Relaxed structures from a DFT study of these cases:
- bulk polar (Pca21) Hf0.5Zr0.5O2; ordered alloy, stress-free
- bulk hcp Ru; stress-free
- a shorted capacitor of polar (Pca21) Hf0.5Zr0.5O2 (111) between Ru(0001) electrodes; 6 cation planes thick, ordered alloy, hcp Ru strained to fit the film, abrupt single-domain model

They can include metastable forms, forms that only their symmetry keeps from distorting, and reference structures, such as a clean host or a free molecule. Many lattices were held, and may come from another functional. Learned potentials proposed many of the starting structures, and made any amorphous part.

A periodic stack of film and electrode (7 Al, 12 Hf, 48 O, 35 Ru and 12 Zr atoms), relaxed in r2SCAN+rVV10 with its third lattice vector free:
114
Lattice="-3.4862 6.227 0 -7.2698 0 0 -1.6494 -2.0225 30.8078" pbc="T T T"
Hf -8.948 3.24 0.14
O -3.527 2.016 0.486
O -9.031 5.414 0.909
O -6.93 2.951 0.956
O -0.639 0.411 1.697
O -4.595 3.778 1.926
O -3.323 0.018 2.06
O -9.132 3.225 2.246
Hf -3.558 2.063 2.718
O -5.472 1.185 2.785
Zr -7.277 2.114 2.858
Zr -8.667 5.295 2.962
Hf -5.165 5.366 3.054
O -6.944 4.132 3.497
O -1.755 1.237 3.797
O -10.487 5.127 3.873
O -4.094 2.55 4.627
O -8.08 5.856 4.96
O -6.829 2.141 5.063
O -5.351 5.349 5.196
O -8.96 3.315 5.687
Hf -7.013 4.163 5.706
Zr -3.499 4.237 5.805
Zr -1.407 1.186 5.89
Hf -5.158 1.273 5.998
O -6.949 0.025 6.443
O -5.22 3.359 6.75
O -3.214 1.034 6.828
O -7.574 4.649 7.608
O -8.085 1.757 7.899
O -10.305 4.255 8.003
O -5.351 1.24 8.139
Hf -7.02 0.057 8.647
O -5.177 5.438 8.605
Zr -3.502 0.126 8.758
Zr -4.891 3.318 8.848
Hf -8.641 3.39 8.95
O -3.166 2.141 9.404
O -8.722 5.484 9.713
O -6.694 3.142 9.792
O -7.602 0.556 10.548
O -4.254 3.926 10.806
O -3.038 0.115 10.943
O -8.827 3.369 11.103
O -5.172 1.327 11.605
Hf -3.233 2.173 11.572
Zr -7.025 2.212 11.703
Zr -8.364 5.412 11.799
Hf -1.355 -0.729 11.941
O -6.595 4.234 12.368
O -8.796 1.367 12.675
O -6.665 -0.814 12.784
O -3.916 2.856 13.376
O -4.114 -0.172 13.73
O -6.607 2.207 13.85
O -1.517 -0.741 14.117
O -8.641 3.583 14.403
Hf -6.728 4.26 14.51
Hf -4.839 1.418 14.633
Zr -10.505 4.33 14.727
Zr -8.348 1.31 14.796
O -6.424 0.245 15.446
O -3.007 1.787 15.578
O -5.118 3.382 15.636
Al -6.004 0.53 17.293
Al -3.25 1.469 17.373
Al -5.375 3.341 17.432
Al -3.912 -1.107 17.463
Al -8.568 -0.245 17.544
Al -7.91 2.423 17.526
Al -9.983 4.182 17.614
Ru -4.872 1.808 19.411
Ru -5.431 -0.834 19.532
Ru -2.844 0.044 19.549
Ru -7.449 0.904 19.544
Ru -9.509 2.667 19.514
Ru -6.893 3.604 19.539
Ru -4.309 4.475 19.549
Ru -3.894 -1.154 21.626
Ru -8.545 -0.258 21.624
Ru -5.909 0.646 21.62
Ru -3.334 1.527 21.601
Ru -7.964 2.41 21.609
Ru -5.343 3.279 21.602
Ru -9.998 4.187 21.615
Ru -5.427 -0.855 23.709
Ru -2.837 0.046 23.714
Ru -7.475 0.923 23.706
Ru -4.853 1.828 23.721
Ru -9.518 2.691 23.72
Ru -6.872 3.6 23.733
Ru -11.559 4.468 23.714
Ru -8.553 -0.255 25.804
Ru -5.923 0.637 25.809
Ru -7.938 2.404 25.836
Ru -9.98 4.194 25.808
Ru -3.894 -1.158 25.868
Ru -3.329 1.505 25.862
Ru -5.341 3.306 25.89
Ru -5.432 -0.872 27.836
Ru -7.454 0.922 27.809
Ru -9.487 2.675 27.816
Ru -7.959 -1.653 27.859
Ru -2.818 -0.022 27.883
Ru -4.902 1.807 27.929
Ru -6.962 3.565 27.958
O -9.455 2.43 29.789
O -2.736 -0.395 29.94
O -7.298 -0.938 29.971
O -4.941 2.171 30.04
O -7.111 3.328 30.328
Hf -5.181 4.176 30.641
Zr -6.845 1.171 30.666
Zr -8.99 4.2 30.7

A periodic stack of film and electrode (7 Al, 12 Hf, 48 O, 35 Ru and 12 Zr atoms), relaxed in r2SCAN+rVV10 with its third lattice vector free:
114
Lattice="-3.4862 6.227 0 -7.2698 0 0 1.1809 -1.0707 30.7594" pbc="T T T"
Hf -8.922 3.261 0.142
O -3.382 2.009 0.464
O -9.084 5.316 0.829
O -6.965 3.125 0.88
O -0.689 0.496 1.544
O -4.532 3.821 1.819
O -3.333 -0.01 1.993
O -1.838 3.239 2.251
O -5.459 1.209 2.626
Hf -3.515 2.046 2.692
Zr -7.267 2.122 2.82
Zr -8.649 5.295 2.933
Hf -5.148 5.38 3.002
O -6.889 4.13 3.426
O -1.749 1.216 3.719
O -3.213 5.193 3.781
O -4.101 2.582 4.536
O -8.04 5.892 4.851
O -6.815 2.132 4.967
O -5.328 5.356 5.135
O -8.946 3.337 5.547
Hf -6.993 4.167 5.655
Zr -3.49 4.248 5.765
Zr -1.389 1.195 5.856
Hf -5.148 1.28 5.96
O -6.911 0.029 6.36
O -3.205 1.068 6.737
O -5.222 3.351 6.668
O -7.582 4.683 7.509
O -8.041 1.795 7.785
O -3.023 4.255 7.903
O -5.332 1.247 8.078
O -5.164 5.462 8.473
Hf -7.006 0.063 8.601
Zr -3.496 0.133 8.72
Zr -4.876 3.329 8.8
Hf -8.633 3.403 8.903
O -3.13 2.147 9.306
O -8.723 5.473 9.63
O -6.687 3.187 9.697
O -0.342 0.594 10.447
O -4.228 3.961 10.684
O -3.024 0.115 10.85
O -8.807 3.377 11.032
O -5.165 1.34 11.425
Hf -3.223 2.183 11.512
Zr -6.994 2.237 11.651
Zr -8.346 5.426 11.763
Hf -4.836 5.506 11.885
O -6.566 4.253 12.294
O -1.496 1.367 12.575
O -2.89 5.403 12.662
O -3.929 2.866 13.241
O -4.136 -0.131 13.649
O -6.574 2.21 13.779
O -5.003 5.537 14.058
O -8.604 3.59 14.229
Hf -6.715 4.314 14.496
Zr -3.207 4.296 14.626
Zr -1.045 1.343 14.69
Hf -4.873 1.412 14.708
O -6.502 0.149 15.257
O -2.947 1.793 15.327
O -5.033 3.423 15.395
Ru -5.907 0.465 17.314
Ru -1.164 -0.35 17.435
Ru -3.111 1.433 17.36
Ru -7.848 2.381 17.403
Ru -5.23 3.27 17.418
Ru -7.298 4.972 17.38
Ru -2.55 4.108 17.472
Ru -2.718 -0.065 19.448
Ru -7.357 0.845 19.439
Ru -4.751 1.712 19.398
Ru -2.121 2.593 19.467
Ru -6.791 3.516 19.465
Ru -4.155 4.388 19.472
Ru -8.805 5.291 19.472
Ru -1.15 -0.346 21.563
Ru -5.816 0.555 21.561
Ru -3.209 1.425 21.556
Ru -7.84 2.318 21.571
Ru -5.232 3.194 21.565
Ru -2.608 4.091 21.569
Ru -7.267 4.984 21.57
Ru -2.698 -0.063 23.646
Ru -0.1 0.849 23.685
Ru -4.743 1.731 23.66
Ru -2.104 2.614 23.668
Ru -6.795 3.48 23.684
Ru -4.163 4.387 23.66
Ru -8.831 5.281 23.67
Ru -5.822 0.572 25.743
Ru -3.175 1.428 25.699
Ru -2.664 4.048 25.748
Ru -7.261 5.003 25.721
Ru -1.119 -0.366 25.773
Ru -5.225 3.245 25.769
Ru -7.882 2.311 25.93
Al -5.375 -0.957 27.614
Al -2.675 -0.041 27.722
Al -4.673 1.75 27.696
Al -6.766 3.559 27.762
Al -0.044 0.757 27.881
Al -2.202 2.623 27.932
Al -4.205 4.374 28.053
O -6.759 3.465 29.522
O 0.118 0.665 29.677
O -2.1 3.028 29.774
O -4.276 4.319 30.037
O -4.439 0.11 30.246
Hf -2.311 5.126 30.489
Zr -2.706 -1.067 30.65
Zr -3.968 2.069 30.659
